Calculated properties

a shorted capacitor of polar (Pca21) Hf0.5Zr0.5O2 (111) between Ir(111) electrodes, 6 cation planes thick, ordered alloy, fcc Ir strained to fit the film, abrupt single-domain model, polarization counted from cubic fluorite, with 1/2 O removed and 1/2 F added for each outermost cation at its top interface, polarized toward the top interface | RPBE on r²SCAN+rVV10 geometries (remark: not checked against measurements) | out-of-plane electric field in the film (negative if it opposes the polarization): -0.1 MV/cm
RuAl(110)/FE-Hf0.5Zr0.5O2(001) (Pca2_1)/RuAl(110) junction at zero bias (short circuit), 8 ML (cation planes), ordered, CsCl-type RuAl strained in-plane to the film, sharp interfaces, single domain, cubic-fluorite reference for P, 1/2 extra H per terminal cation at the top interface, P away from the top interface | PBEsol on r²SCAN+rVV10 geometries (remark: not checked against measurements) | out-of-plane electric field in the film (negative if it opposes the polarization): 1.0 MV/cm
short-circuited Mo(110)/wurtzite Al0.75Y0.25N(0001)/Mo(110) capacitor, 8 cation planes thick, ordered alloy with zigzag chains of the minority cation, bcc Mo strained to the film, single domain | RPBE on r²SCAN+rVV10 geometries (remark: not checked against measurements; the electrode is strained by up to 5.1%; an interface reacted) | out-of-plane electric field in the film (negative if it opposes the polarization): 3.9 MV/cm
ferroelectric Pca2_1 Hf0.5Zr0.5O2(001) film sandwiched between W(110) electrodes under short-circuit conditions, 8-cation-layer monodomain film, cation-ordered, sharp interfaces, bcc W electrodes strained to the film lattice, 1/2 excess H per terminal cation at the top interface, P referenced to cubic fluorite and directed away from the top electrode | r²SCAN+rVV10 (remark: not checked against measurements) | out-of-plane electric field in the film (negative if it opposes the polarization): 1.5 MV/cm
short-circuited Mo(110)/wurtzite Al0.67Sc0.33N(0001)/Mo(110) capacitor, 8 cation planes thick, ordered alloy with zigzag chains of the rarer cation, bcc Mo strained to fit the film, single domain, with In in place of all the outermost cations at its top interface, polarized toward the top interface | RPBE on r²SCAN+rVV10 geometries (remark: not checked against measurements; an interface reacted) | out-of-plane electric field in the film (negative if it opposes the polarization): 1.1 MV/cm
a shorted capacitor of wurtzite Zn0.67Mg0.33O (0001) between Zr-ended ZrN(111) electrodes, 8 cation planes thick, ordered alloy with zigzag chains of the rarer cation, rock-salt ZrN strained to fit the film, single domain | LDA on r²SCAN+rVV10 geometries (remark: not checked against measurements; an interface reacted; carriers spilled into the film in r2SCAN+rVV10, so barriers and fields reflect a pinned band edge, not the interface) | out-of-plane electric field in the film (negative if it opposes the polarization): -3.3 MV/cm
ferroelectric Pca2_1 HfO2(001) film sandwiched between Ti(0001) electrodes under short-circuit conditions, abrupt-interface single-domain slab with 8 cation planes, film lattice imposed in plane on hcp Ti, zero of polarization at cubic fluorite | r²SCAN+rVV10 (remark: not checked against measurements) | out-of-plane electric field in the film (negative if it opposes the polarization): -1.8 MV/cm
a shorted capacitor of polar (Pca21) Hf0.5Zr0.5O2 (001) between Co-ended CoSi2(001) electrodes, 8 cation planes thick, ordered alloy, fluorite-type CoSi2 strained to fit the film, abrupt single-domain model, polarization counted from cubic fluorite | r²SCAN+rVV10 (remark: not checked against measurements; the electrode is strained by up to 5.1%) | out-of-plane electric field in the film (negative if it opposes the polarization): 9.1 MV/cm
tetragonal (P4mm) PbTiO3(001) sandwiched between short-circuited Cr(001) electrodes, 16 cation planes thick, ending in TiO2 below and PbO above, bcc Cr strained to fit the film, abrupt single-domain model, polarized away from the top interface | PBEsol on r²SCAN+rVV10 geometries (remark: not checked against measurements; sensitive to the k-mesh; carriers spilled into the film in r2SCAN+rVV10, so barriers and fields reflect a pinned band edge, not the interface) | out-of-plane electric field in the film (negative if it opposes the polarization): -0.3 MV/cm